Tm4Fe7Ge6 in Im-3m / DFT (PBE) / E_f -0.41 eV per atom
TaNbC2 in P3m1 / DFT (PBEsol) / E_f -0.56 eV per atom
MoB2 in P63/mmc / DFT (PBE) / E_f -0.45 eV per atom [lab value: MoB2 (phase not stated): formation enthalpy = -23 kcal/mol (298 K)]
monoclinic In4PSb2As in Pm / PBEsol+D3(BJ) / E_f -0.05 eV per atom
Na2ZnSnO4 in C2221 / DFT (PBEsol) / E_f -1.61 eV per atom
orthorhombic VSe in Cmcm / r2SCAN meta-GGA / E_f -1.06 eV per atom
tetragonal Ru5Cu2Al7 in P4/mmm / DFT (PBE) (remark: doubtful: it includes the strain energy of another functional's geometry) / E_f -0.56 eV per atom
PbSi3CGe3 in R3m / DFT (PBE) / E_f 0.39 eV per atom
tetragonal PbCaSn2O6 in P4/mmm / DFT (PBE) (remark: doubtful: it includes the strain energy of another functional's geometry) / E_f -1.58 eV per atom
hexagonal LaTl2 in P63/mmc / PBE+D3(BJ) / E_f -0.34 eV per atom
orthorhombic CuH2OCl in Cmcm / DFT (PBE) (remark: doubtful: it includes the strain energy of another functional's geometry) / E_f -0.65 eV per atom
trigonal TiPbS2Se2 in P3m1 / optB88-vdW (remark: doubtful: it includes the strain energy of another functional's geometry) / E_f -0.65 eV per atom
tetragonal MnCoPdFe in P4mm / MACE-MPA-0 (machine-learned potential) / E_f 0.03 eV per atom
hexagonal ScLu2AlO6 in P-6m2 / DFT (PBEsol) (remark: doubtful: it includes the strain energy of another functional's geometry) / E_f -3.41 eV per atom
hexagonal BiTaS4 in P-6m2 / DFT (PBEsol) (remark: doubtful: it includes the strain energy of another functional's geometry) / E_f -0.42 eV per atom
orthorhombic HfGeO4 in Cmmm / DFT (PBE) (remark: doubtful: it includes the strain energy of another functional's geometry) / E_f -2.44 eV per atom
Pb2BiNbO6 in Pmm2 / r²SCAN+rVV10 / E_f -1.86 eV per atom
orthorhombic Mn2Fe2N in Cmmm / DFT (PBEsol) / E_f -0.12 eV per atom
Gd2Ni12P7 in P-6 / PBE+U / E_f -0.76 eV per atom
triclinic Pt2SSe3 in P-1 / PBE+D3(BJ) / E_f -0.39 eV per atom
trigonal HfZr2CN2 in P-3m1 / r2SCAN meta-GGA / E_f -1.74 eV per atom
SnMgS2 in P-6m2 / vdW-DF2 / E_f -1.00 eV per atom
MgSi2 in P-3m1 / DFT (PBEsol) / E_f 0.05 eV per atom
Hf4NbN5 in R-3m / rev-vdW-DF2 / E_f -1.91 eV per atom